Computed values

## monoclinic Ba2Bi4CaIn2 (C2/m)
r2SCAN+rVV10 results
nearest neighbours (In–Bi): 2.94 Å
nearest neighbours (Ca–Bi): 3.29 Å
nearest neighbours (Ba–Bi): 3.65 Å

## monoclinic Cs3F6Y (P21/c)
r2SCAN results
mean Bader basin volume (Cs): 37.2 Å³
mean Bader basin volume (Y): 12.3 Å³
mean Bader basin volume (F): 18.7 Å³

## triclinic CaO10Rb2Si4 (P-1)
r2SCAN results
mean Bader charge (Rb): 0.89 e
mean Bader charge (Ca): 1.63 e
mean Bader charge (Si): 3.33 e
mean Bader charge (O): -1.67 e

## monoclinic Cl8Cu2Mg3 (C2/m)
r2SCAN+rVV10 results
hole mass (along b): 5.3 m_e
hole mass (at 4° from c): 9.9 m_e

## orthorhombic MoNb3W2 (Cmmm)
r2SCAN results
mean Bader basin volume (Nb): 14.6 Å³
mean Bader basin volume (W): 19.5 Å³
mean Bader basin volume (Mo): 17.9 Å³

## trigonal Hf2O9Sr3Ti (P-3m1)
GW (G0W0 from r2SCAN) results
calculated band gap: 4.9 eV

## Ag5ZnF8 (I-4)
r2SCAN results
Curie Weiss temperature: 8.2 K

## cubic CuInPtZr (F-43m)
r2SCAN results
plasma frequency: 3.19 eV
rms Fermi velocity: 4.42 ×10⁵ m/s
resistivity times mean free path: 22.4 ×10⁻¹⁶ Ω m²

## hexagonal MgNi2Sn (P63/mmc)
r2SCAN results
mean Bader basin volume (Mg): 5.6 Å³
mean Bader basin volume (Ni): 16.0 Å³
mean Bader basin volume (Sn): 21.7 Å³

## monoclinic C6H4N6O8Pb3 (C2/c)
r2SCAN+rVV10 results
nearest neighbours (O–H): 0.97 Å
nearest neighbours (N–H): 1.03 Å
nearest neighbours (C–O): 1.26 Å
nearest neighbours (C–N): 1.34 Å
nearest neighbours (Pb–O): 2.36 Å

## SrPtZn2 (R-3m)
r2SCAN results
states at the Fermi level: 0.45 per eV per atom

## hexagonal Al3La3RuSn2 (P-62m)
r2SCAN results
states at Fermi level with spin-orbit coupling: 0.43 per eV per atom

## orthorhombic Ga3La2Sn3 (Pmmm)
r2SCAN results
resistivity times mean free path along worst axis: 19.3 ×10⁻¹⁶ Ω m²

## cubic IK2NdO6 (Fm-3m)
r2SCAN results
distance to the next valence band: 0.00 eV

## cubic Cs4O12Pu3Sr (Im-3m)
r2SCAN results
magnetic moment: 0.3 μB/atom

## tetragonal CoCuSc6 (I4/mmm)
r2SCAN results
states at the Fermi level per eV per atom of its element (Sc 3d): 0.89
states at the Fermi level per eV per atom of its element (Co 3d): 0.38
states at the Fermi level per eV per atom of its element (Cu 3d): 0.19

## monoclinic AlCsP2S6Te (C2)
r2SCAN+rVV10 results
calculated band gap: 2.3 eV

## triclinic Ba2FeHO14P4 (P1)
r2SCAN+U results
mean spins with what they induce (Fe): 5 μB

## tetragonal AmNaO8W2 (I-4)
r2SCAN results
elastic constant (C16): 18.9 GPa

## orthorhombic TlCm3O6 (Cmc21)
r2SCAN shifted to the HSE06 gap results
refractive index at long wavelengths: 2.23
electronic permittivity: 4.98
refractive index at 589 nm: 2.41
birefringence at long wavelengths: 0.159
birefringence at 589 nm: 0.274
onset of direct absorption at 1 per μm: 2.17 eV

## triclinic Cu2MnO5 (P-1)
r2SCAN+U results
shear modulus: 34.0 GPa
Young's modulus: 89.3 GPa
Poisson ratio: 0.31
density: 4.41 g/cm³
hydrostatic bulk modulus: 58.1 GPa
universal anisotropy index: 3.7

## rhombohedral manganese selenide (R-3m)
r2SCAN shifted to the HSE06 gap results
refractive index at long wavelengths: 2.87
electronic permittivity: 8.22
refractive index at 589 nm: 3.15
birefringence at long wavelengths: 0.017
birefringence at 589 nm: 0.008
onset of direct absorption at 1 per μm: 2.84 eV
observed: MnSe (Fm-3m): refractive index = 3.12 (at 589 nm); MnSe (α, Fm-3m): electronic permittivity = 8 (between 0.1 and 1.0 eV, infrared reflectivity dispersion analysis)

## tetragonal Cu2FePd3 (P4/mmm)
r2SCAN results
calculated band gap: 0.0 eV

## Ba2ZnAl2 (Immm)
r2SCAN results
remark: elastically unstable
elastic constant (C44): 13.6 GPa
elastic constant (C55): -0.6 GPa
elastic constant (C66): 27.0 GPa